Calculated properties

According to r²SCAN+rVV10, a short-circuited metal-ferroelectric-metal stack of orthorhombic Pca2_1 HfO2(001) with SrO-terminated SrVO3(001) on both sides (8 cation planes thick, cubic perovskite SrVO3 strained to fit the film, abrupt single-domain model, polarization counted from cubic fluorite, at the interface that the polarization points toward) (remark: not checked against measurements; the electrode is strained by up to 7.2%) has a Hf(film)–O(electrode) contacts per unit interface area of 7.6 per nm², a closest Hf(film)···O(electrode) contact of 2.04 Å, a mean interfacial bond length between film Hf and electrode O of 2.04 Å, an O(film)–Sr(electrode) contacts per unit interface area of 7.6 per nm², a closest O(film)···Sr(electrode) contact of 2.46 Å and a mean interfacial bond length between film O and electrode Sr of 2.46 Å.